DFT results

1. β-WP2: r²SCAN-L density of states within about 0.4 eV of the Fermi energy 0.182 states/eV per atom